DFT results

Q: What does r²SCAN+rVV10 give for the reaction SiH2Cl2(g) → SiHCl2* + H* (dissociative adsorption; SiHCl2 goes to the C atom and H to the Si atom) at the two atoms of one dimer (bare Si and bare C) on unpassivated, adsorbate-free Si(001) surface, 2×1 (in-plane supercell area 2.36 nm²)?
A: The Si-C bond length of the newly formed bond in the product is 1.85 Å and the H-Si bond length of the newly formed bond in the product is 1.49 Å.